Calculated properties

## Ga2SeTe (#156), P3m1 site ordering, fraction of unlike pairs = 33%
MACE-MPA-0+D3(BJ) (machine-learned potential) results
average volume per atom: 26.9 Å3/atom